Simulation summary

According to r²SCAN, Sc2Hf5NbN8 (I4/mmm) has a formation energy from the elements of -1.92 eV atom⁻¹.

According to r²SCAN, GdYGa18B4N24 (P1) has a formation energy from the elements of -0.65 eV atom⁻¹.

At the HSE level, Ga2SiO5 (P21/m) shows a formation energy from the elements of -2.30 eV atom⁻¹.

According to HSE, KPbF3 (Pnma) has a formation energy from the elements of -2.55 eV atom⁻¹.

According to optB86b-vdW, BaMgSi (P4/nmm) has a formation energy from the elements of -0.46 eV atom⁻¹.

According to r²SCAN, Co3Ni4 (I4/mmm) has a formation energy from the elements of 0.00 eV atom⁻¹.

At the r²SCAN level, AgBiOS (P4/nmm) shows a formation energy from the elements of -0.71 eV atom⁻¹.

At the r²SCAN level, Mn2FeN3 (P63/mmc) shows a formation energy from the elements of -0.40 eV atom⁻¹.

According to HSEsol, AcB3C3 (Pm-3n) has a formation energy from the elements of -0.09 eV atom⁻¹.

At the r²SCAN level, GeAs (R-3) shows a formation energy from the elements of -0.04 eV atom⁻¹.

In experiments on Sr2SiO4 (P21/c), the formation enthalpy is -2329 kJ/mol (monoclinic). According to HSE, β-Sr2SiO4 (P21/c) has a formation energy from the elements of -3.12 eV atom⁻¹.

At the r²SCAN+U level, Y2Cu3O6 (C2/m) shows a formation energy from the elements of -2.15 eV atom⁻¹.